Task: estimate the HSE06 with r2SCAN's spin-orbit shift result for MoTeS on WSe2.
Answer: calculated bandgap of WSe$_2$ 1.720 eV and calculated bandgap of MoTeS 1.490 eV

Q: What does HSE06 with r2SCAN's spin-orbit shift give for the zirconium diselenide/PtTeS vdW heterojunction?
A: The calculated bandgap of PtTeS is 1.230 eV and the calculated bandgap of ZrSe$_2$ is 1.075 eV.

Q: What does HSE06 with r2SCAN's spin-orbit shift give for GeS on BiOI?
A: The calculated bandgap of BiOI is 2.015 eV and the calculated bandgap of GeS is 2.380 eV.

Q: What does HSE06 with r2SCAN's spin-orbit shift give for the tungsten ditelluride/zirconium disulfide vdW heterojunction (remark: unreliable, as it has next to no gap)?
A: The calculated bandgap of ZrS$_2$ is 1.981 eV and the calculated bandgap of WTe$_2$ is 1.139 eV.

Q: What does HSE06 with r2SCAN's spin-orbit shift give for the W$_{0.75}$Mo$_{0.25}$Te$_2$/hafnium diselenide vdW heterojunction (remark: unreliable, as it has next to no gap)?
A: The calculated bandgap of HfSe$_2$ is 1.132 eV and the calculated bandgap of W0.75Mo0.25Te2 is 1.223 eV.

Task: estimate the HSE06 with r2SCAN's spin-orbit shift result for the molybdenum sulfide selenide/WTeS vdW heterojunction.
Answer: calculated bandgap of WTeS 1.649 eV and calculated bandgap of MoSeS 1.938 eV

Q: What does HSE06 with r2SCAN's spin-orbit shift give for antimonene on PtTe2?
A: The calculated bandgap of PtTe$_2$ is 0.646 eV and the calculated bandgap of antimonene is 1.466 eV.

Task: estimate the HSE06 with r2SCAN's spin-orbit shift result for the arsenene/WSTe vdW heterojunction.
Answer: calculated bandgap of WSTe 1.649 eV and calculated bandgap of arsenene 2.117 eV

Task: estimate the HSE06 with r2SCAN's spin-orbit shift result for the W$_{0.5}$Mo$_{0.5}$Te$_2$/MoTeS vdW heterojunction.
Answer: calculated bandgap of MoTeS 1.490 eV and calculated bandgap of W0.5Mo0.5Te2 1.286 eV

Task: estimate the HSE06 with r2SCAN's spin-orbit shift result for WSeS on PtSTe.
Answer: calculated bandgap of PtSTe 1.230 eV and calculated bandgap of WSeS 1.904 eV

Q: What does HSE06 with r2SCAN's spin-orbit shift give for the tin disulfide/phosphorene vdW heterojunction (remark: unreliable, as it has next to no gap)?
A: The calculated bandgap of phosphorene is 1.554 eV and the calculated bandgap of SnS$_2$ is 2.457 eV.

Task: estimate the HSE06 with r2SCAN's spin-orbit shift result for the MoSeTe/PtSTe vdW heterojunction.
Answer: calculated bandgap of PtSTe 1.230 eV and calculated bandgap of MoSeTe 1.592 eV

Task: estimate the HSE06 with r2SCAN's spin-orbit shift result for SnS2 on TiNBr.
Answer: calculated bandgap of TiNBr 1.597 eV and calculated bandgap of SnS$_2$ 2.457 eV

Q: What does HSE06 with r2SCAN's spin-orbit shift give for the W$_{0.75}$Mo$_{0.25}$S$_2$/HfSSe vdW heterojunction?
A: The calculated bandgap of HfSSe is 1.411 eV and the calculated bandgap of W0.75Mo0.25S2 is 2.048 eV.

Q: What does HSE06 with r2SCAN's spin-orbit shift give for the zirconium disulfide/WSeTe vdW heterojunction (remark: unreliable, as it has next to no gap)?
A: The calculated bandgap of WSeTe is 1.493 eV and the calculated bandgap of ZrS$_2$ is 1.981 eV.

Task: estimate the HSE06 with r2SCAN's spin-orbit shift result for HfS2 on Mo0.75W0.25Se2.
Answer: calculated bandgap of Mo$_{0.75}$W$_{0.25}$Se$_2$ 1.776 eV and calculated bandgap of HfS$_2$ 2.007 eV